a-SiAlYOxNy (Si:Al:Y = 79:13:8, O:N = 65:35) by r2SCAN with HSE06's shift (remark: a learned potential made the glass) => calculated Tauc band gap 5.08 eV, refractive index at 633 nm 1.720
a-Ge0.14Se0.36S0.5 by r2SCAN with HSE06's shift (remark: a learned potential made the glass; this method failed a lab check: Tauc gap, between like materials) => calculated Tauc band gap 2.03 eV
amorphous Si50K26Na18Mg6 oxide by r2SCAN with HSE06's shift (remark: a learned potential made the glass) => calculated Tauc band gap 5.48 eV, refractive index at 633 nm 1.505
a-As0.05Se0.55S0.4 by r2SCAN with HSE06's shift (remark: a learned potential made the glass; this method failed a lab check: Tauc gap, between like materials) => calculated Tauc band gap 1.67 eV
a-SiAlOxNy (Si:Al = 55:45, O:N = 52:48) by r2SCAN with HSE06's shift (remark: a learned potential made the glass) => calculated Tauc band gap 5.07 eV, refractive index at 633 nm 1.828
amorphous Sb40Se48Te12 by r2SCAN with HSE06's shift (remark: a learned potential made the glass; this method failed a lab check: Tauc gap, between like materials) => calculated Tauc band gap 1.15 eV
a-Si0.41Te0.59 by r2SCAN with HSE06's shift (remark: a learned potential made the glass; this method failed a lab check: Tauc gap, between like materials) => calculated Tauc band gap 1.18 eV
amorphous Si38Y37B25 oxide by r2SCAN with HSE06's shift (remark: a learned potential made the glass) => calculated Tauc band gap 6.60 eV, refractive index at 633 nm 1.694
a-La0.44Si0.36Pb0.2O1.58 by r2SCAN with HSE06's shift (remark: a learned potential made the glass) => calculated Tauc band gap 4.09 eV, refractive index at 633 nm 1.955
amorphous Hf73Lu16Al11 oxide by r2SCAN with HSE06's shift (remark: a learned potential made the glass) => calculated Tauc band gap 5.55 eV, refractive index at 633 nm 2.026
a-Ti0.47La0.33Hf0.2O1.835 by r2SCAN with HSE06's shift (remark: a learned potential made the glass) => calculated Tauc band gap 4.52 eV, refractive index at 633 nm 2.157
a-As0.41Se0.23S0.36 by r2SCAN with HSE06's shift (remark: a learned potential made the glass; this method failed a lab check: Tauc gap, between like materials) => calculated Tauc band gap 1.78 eV
amorphous Ti69Bi26La5 oxide by r2SCAN with HSE06's shift (remark: a learned potential made the glass) => calculated Tauc band gap 3.69 eV, refractive index at 633 nm 2.384
a-B0.45Si0.3Y0.25O1.65 by r2SCAN with HSE06's shift (remark: a learned potential made the glass) => calculated Tauc band gap 6.65 eV, refractive index at 633 nm 1.611
amorphous Sb40Se45Te15 by r2SCAN with HSE06's shift (remark: a learned potential made the glass; this method failed a lab check: Tauc gap, between like materials) => calculated Tauc band gap 1.03 eV
a-HfAlZrOxNy (Hf:Al:Zr = 66:19:15, O:N = 50:50) by r2SCAN with HSE06's shift (remark: a learned potential made the glass) => calculated Tauc band gap 3.27 eV, refractive index at 633 nm 2.423
a-As0.5Te0.39Se0.11 by r2SCAN with HSE06's shift (remark: a learned potential made the glass; this method failed a lab check: Tauc gap, between like materials) => calculated Tauc band gap 0.903 eV
a-Si0.83Ge0.17O2 by r2SCAN with HSE06's shift (remark: a learned potential made the glass) => calculated Tauc band gap 6.47 eV, refractive index at 633 nm 1.506
a-Zn0.45Si0.3W0.14In0.11O1.635 by r2SCAN with HSE06's shift (remark: a learned potential made the glass) => calculated Tauc band gap 4.38 eV, refractive index at 633 nm 1.807
a-Ti0.6Nb0.23Bi0.17O2.03 by r2SCAN with HSE06's shift (remark: a learned potential made the glass) => calculated Tauc band gap 3.79 eV, refractive index at 633 nm 2.428
amorphous Hf85Zr15 oxynitride with 50% N by r2SCAN with HSE06's shift (remark: a learned potential made the glass) => calculated Tauc band gap 3.11 eV, refractive index at 633 nm 2.511
a-Hf0.6Y0.34Si0.06O1.83 by r2SCAN with HSE06's shift (remark: a learned potential made the glass) => calculated Tauc band gap 5.55 eV, refractive index at 633 nm 2.043
a-SiBOxNy (Si:B = 51:49, O:N = 74:26) by r2SCAN with HSE06's shift (remark: a learned potential made the glass) => calculated Tauc band gap 5.41 eV, refractive index at 633 nm 1.559
amorphous La39Zr32Ti18Hf11 oxide by r2SCAN with HSE06's shift (remark: a learned potential made the glass) => calculated Tauc band gap 4.70 eV, refractive index at 633 nm 2.136
amorphous B44Si39Ge17 oxide by r2SCAN with HSE06's shift (remark: a learned potential made the glass) => calculated Tauc band gap 6.90 eV, refractive index at 633 nm 1.479
a-Si0.37As0.06Se0.57 by r2SCAN with HSE06's shift (remark: a learned potential made the glass; this method failed a lab check: Tauc gap, between like materials) => calculated Tauc band gap 2.31 eV
a-Nb0.4Hf0.3La0.2Ti0.1O2.1 by r2SCAN with HSE06's shift (remark: a learned potential made the glass) => calculated Tauc band gap 4.38 eV, refractive index at 633 nm 2.147
a-HfSiOxNy (Hf:Si = 85:15, O:N = 50:50) by r2SCAN with HSE06's shift (remark: a learned potential made the glass) => calculated Tauc band gap 3.44 eV, refractive index at 633 nm 2.394
a-Ge0.15Sb0.22Te0.13S0.5 by r2SCAN with HSE06's shift (remark: a learned potential made the glass; this method failed a lab check: Tauc gap, between like materials) => calculated Tauc band gap 1.47 eV
a-Pb0.46Bi0.29Te0.25O1.395 by r2SCAN with HSE06's shift (remark: a learned potential made the glass) => calculated Tauc band gap 3.09 eV, refractive index at 633 nm 2.247
a-La0.5Hf0.4Pb0.05Te0.05O1.7 by r2SCAN with HSE06's shift (remark: a learned potential made the glass) => calculated Tauc band gap 4.35 eV, refractive index at 633 nm 2.084
a-Si0.52K0.3Na0.1B0.08O1.36 by r2SCAN with HSE06's shift (remark: a learned potential made the glass) => calculated Tauc band gap 5.82 eV, refractive index at 633 nm 1.474